First-principles data

Formula  Symmetry  Case  Functional  Remark  Result  experiment
Sc₆Zn₄CdSi  Cmmm  -  MACE-MPA-0 (machine-learned potential)  -  E_form -0.41 eV atom⁻¹  -
Fe₂SnBiO₆  R3  neutral missing Fe atom (3-fold site), 40-atom host supercell  HLE17  not the ground state  mean density of states in a window of roughly ±0.4 eV centred on E_F 0.240 states/eV per atom; spin polarisation of the electronic states near the Fermi level -99.88 %; M_tot per cell 34 μB; highest spin magnetic moment among all atomic sites 3.972 μB  -
CoPt₄Ni₄  I4/mmm  (100) face, t_film = 4.0 Å  GGA-PBEsol  -  magnetic moment 0.84 Bohr magnetons per atom  -
CoPt₈  I4/mmm  (110) face, t_film = 17.5 Å  GAM  -  mean density of states in a window of roughly ±0.2 eV centred on E_F 1.317 states/eV per atom; spin polarisation of the electronic states near the Fermi level -40.02 %; highest spin magnetic moment among all atomic sites 2.255 μB  -
CuAlSe₂  R3m  (112̄0) face, t_film = 9.9 Å  HSE  doubtful: it includes the strain energy of another functional's geometry  γ_surf 0.24 J/m²  -
Zr₆BI₁₂  R3̄  neutral missing Zr atom, pure-element reservoirs, 38-atom supercell  r²SCAN  -  formation energy 2.91 eV  -
Cs₂AgIrCl₆  Fm3̄m  (110) face, t_film = 14.2 Å  sX-LDA  -  electron affinity (EA) 5.07 eV  -
Mg3Rh3In  R-3m  Co substituting for Rh, 16.7% Co  HSE  -  mean density of states in a window of roughly ±0.4 eV centred on E_F 0.261 states/eV per atom  -
YAlO₃  Imma  -  r²SCAN  -  E_form -3.68 eV atom⁻¹  YAlO3 (perovskite, Pnma): formation enthalpy -1813.4 kJ/mol (298 K)
LaCo₂Ga₅  Immm  (100) face, t_film = 7.9 Å  BEEF-vdW  doubtful: it includes the strain energy of another functional's geometry  γ_surf 1.19 J/m²  -
Ti₄Mo  P2₁/m  (010) face, t_film = 6.5 Å  MACE-MPA-0 (machine-learned potential)  -  γ_surf 1.68 J/m²  -
Sr₂LaAg₆  P6/mmm  (101̄0) face, t_film = 7.1 Å  GGA-PBEsol  -  γ_surf 0.84 J/m²  -
Zr₂Pt₂GaSb  I4̄2d  -  revTPSS  doubtful: it includes the strain energy of another functional's geometry  E_form -0.97 eV atom⁻¹  -
Y5GeTe4  I4/m  (001) surface, 9.0 Å film  GGA-PBEsol  -  γ_surf 0.53 J/m²  -
ScGaO₃  C2/c  (001) face, t_film = 10.6 Å  TM  -  ionisation energy 6.32 eV  -
cubic perovskite BaNbO3  Pm-3m  Cl substituting for O, 1 in 24  LDA  doubtful: it includes the strain energy of another functional's geometry  substitution energy 4.87 eV  -
MgHfPt2Bi2  I-42d  -  PET-OMat-S (machine-learned potential)  -  elastic stiffness coefficient c44 41.99 GPa; ν_H 0.314; polycrystalline longitudinal sound velocity 3.476 km s⁻¹; polycrystalline shear wave velocity 1.810 km s⁻¹; Debye temperature (elastic) 211.0 K  -
HfPt2S2Se4  C2/m  sheet, 1 layer  HSE06+D3  -  average nearest-neighbor distance 2.471 Å; z_max − z_min of the atomic positions 3.131 Å; a 3.651 Å; b-axis length 18.31 Å  -
LaRhNiGa2  P4/nmm  (100) surface, 4.3 Å film  BEEF-vdW  doubtful  mean density of states in a window of roughly ±0.2 eV centred on E_F 0.526 states/eV per atom  -
V₂Nb₂C₃Si  P3m1  -  optB88-vdW  -  mean density of states in a window of roughly ±0.4 eV centred on E_F 0.565 states/eV per atom  -
Sc4TiN5  I4/mmm  (110) surface, 6.6 Å film  r²SCAN  -  work function φ 2.47 eV  -
Nb₂Co₃Ir₃  Fmmm  -  LDA  -  mean density of states in a window of roughly ±0.4 eV centred on E_F 0.811 states/eV per atom  -
Mg₃SeTe₂  Cm  -  PET-OMat-S+D3(BJ) (machine-learned potential)  -  mean atomic volume 30.4 Å^3/atom  -
chalcopyrite CdSiP₂  -  Zn incorporated on the Cd sublattice, 10% Zn-doped  HISS  -  calculated maximum gap around the Fermi energy 2.284 eV; calculated gap between the highest occupied and lowest unoccupied levels 2.284 eV  undoped CdSiP2 (chalcopyrite, I-42d): band gap 2.3 eV